Simulation summary

r²SCAN+rVV10 run on ordered Ga0.5Al0.5Sb (P-4m2), Cu interstitial defect, atomically ordered alloy finished: Q_Bader(Cu), q = +1 = -0.07 e
r2SCAN run on ordered Ga0.875Al0.125As (F-43m), Cu interstitial defect, atomically ordered alloy (remark: the guest may have taken a host atom's site) finished: Q_Bader(Cu), q = -1 = 0.17 e
r²SCAN+rVV10 run on CuI surface with (110) orientation, top Cu atom (originally bonded to 3 I) carrying 1 PMe3, 1.52 nm^2 surface supercell (remark: includes a rearrangement of the surface) finished: Bader charge of the Cu atom = 0.33 e, Q_Bader(ligands, total) = 0.20 e, Δz of the Cu atom (positive outward) = 0.93 Å, d_min(Cu–surface) = 2.62 Å, number of bonds still linking the Cu atom to the surface = 3
r²SCAN+rVV10 run on h-boron nitride (P63/mmc), Cu interstitial defect finished: Q_Bader(Cu), q = +1 = 0.65 e, Q_Bader(Cu), q = 0 = 0.25 e, Q_Bader(Cu), q = -1 = -0.01 e